Simulation summary

MgO$_2$Pb in P4mm, free-standing 2D crystal, 2 layers by HSE06@PBE (remark: doubtful) -> VBM depth below vacuum 5.1 eV